According to RPBE, the (103) surface of ZnAl (space group P4/mmm) has a DFT-RPBE adsorption energy E$_{ads}$ of Cl of -1.12 eV, a ΔE_OH* (RPBE) of -0.78 eV and a ΔE(*Cl) − ΔE(*OH) (GGA-RPBE) of -0.34 eV.
According to RPBE, a (110)-oriented surface of CsCl-type HfCo has a DFT-RPBE adsorption energy E$_{ads}$ of Cl of -2.04 eV, a ΔE_OH* (RPBE) of -1.67 eV and a ΔE(*Cl) − ΔE(*OH) (GGA-RPBE) of -0.38 eV.
According to RPBE, a (111)-oriented surface of tau-boride Ni$_{21}$Sn$_{2}$B$_{6}$ has a DFT-RPBE adsorption energy E$_{ads}$ of Cl of -1.08 eV, a ΔE_OH* (RPBE) of -0.38 eV and a ΔE(*Cl) − ΔE(*OH) (GGA-RPBE) of -0.71 eV.
According to RPBE, a (0001)-oriented surface of Mg$_{2}$Ti$_{3}$CdC$_{2}$ (space group P3m1, No. 156) has a DFT-RPBE adsorption energy E$_{ads}$ of Cl of -1.57 eV, a ΔE_OH* (RPBE) of -1.31 eV and a ΔE(*Cl) − ΔE(*OH) (GGA-RPBE) of -0.26 eV.